Calculated properties

crystal & case & method & remark & result \\
\hline
a-SiCN:H with 39 at.% H (modeled as Si₃₆N₂₂C₂₈H₅₄) & reaction Si-H + H2S → Si-SH + H2 of one molecule with one Si-H bond, at one 1.5 Å bond picked as typical, with the attacked Si bonded to 1 H, 1 N and 2 C, and the leaving H to 1 Si & r2SCAN+rVV10 & this method missed its lab check on reaction energies; the glass is a bond-switching model & Δ_rG at 25 °C and gas partial pressures of 1 bar each, with the by-product released as a gas -0.55 eV; Δ_rG at 400 °C and gas partial pressures of 1 bar each, with the by-product released as a gas -0.41 eV; Δ_rG at 900 °C and gas partial pressures of 1 bar each, with the by-product released as a gas -0.29 eV \\
hydrogenated amorphous silicon carbide (SiC:H) with 42% H (modelled as Si40C44H60) & reaction Si-CH3 + HF → Si-F + CH4 of one molecule with one Si-CH3 bond, at one 1.88 Å bond picked as typical, with the attacked Si bonded to 4 C, and the leaving C to 3 H and 1 Si at angles of 106°, 108° and 120° to the bond & r2SCAN+rVV10 & this method missed its lab check on reaction energies; the glass is a bond-switching model & Δ_rG at 25 °C and gas partial pressures of 1 bar each, with the by-product released as a gas -1.70 eV; Δ_rG at 400 °C and gas partial pressures of 1 bar each, with the by-product released as a gas -1.68 eV; Δ_rG at 900 °C and gas partial pressures of 1 bar each, with the by-product released as a gas -1.63 eV \\
vitreous Si₃N₄ & reaction Si-N + NH3 → Si-NH2 + H-N of one molecule with one Si-N bond, at one 1.65 Å bond picked for a low transition state and for a low product, with the attacked Si bonded to 4 N, and the leaving N to 3 Si at angles of 118° and 132° to the bond & r2SCAN+rVV10 & this method missed its lab check on reaction energies; a learned potential made the glass; the attacked bond doesn't fully break & ΔG_r (T = 25 °C, p_i = 1 bar for every gas) 0.33 eV; ΔG_r (T = 400 °C, p_i = 1 bar for every gas) 0.99 eV; ΔG_r (T = 900 °C, p_i = 1 bar for every gas) 1.84 eV \\
amorphous SiBCN with 8% H (modelled as Si28B24N54C8H10) & reaction B-C + NH3 → B-NH2 + H-C of one molecule with one B-C bond, at one 1.62 Å bond picked as typical, with the attacked B bonded to 2 N and 1 C, and the leaving C to 3 B and 1 Si at angles of 104°, 113° and 133° to the bond & r2SCAN+rVV10 & this method missed its lab check on reaction energies; the glass is a bond-switching model; this glass's gap and easiest reactions may be those of defects & ΔG_r (T = 25 °C, p_i = 1 bar for every gas) -0.05 eV; ΔG_r (T = 400 °C, p_i = 1 bar for every gas) 0.58 eV; ΔG_r (T = 900 °C, p_i = 1 bar for every gas) 1.37 eV \\